compound  space group  case  theory  remark  hole effective mass (harmonic mean over directions) [m0]  measured
KInSb  C2/m  -  hybrid DFT (HSE06)  -  0.493  -
beta-CuCNS  R3m  -  DFT (LDA)  -  0.689  -
B4SbAsP2  Pm  1 + 1 superlattice  DFT (r2SCAN)  -  0.317  -
ordered Rb0.5K0.5HSO3  P1  1/1 superlattice  DFT-PBEsol  doubtful  4.549  -
SrTiO3  Amm2  -  DFT (r2SCAN)  doubtful  1.151  -
GaP  P42/mnm  -  hybrid DFT (HSE06)  -  0.314  GaP (F-43m): hole mass = 0.6 m_e (weighted average)
CsSnI3  R3m  -  LAK  doubtful: the k-mesh, or the interpolation on it, may be too coarse  0.059  -
NaCdInS3  Cm  -  DFT-PBEsol  doubtful  1.419  -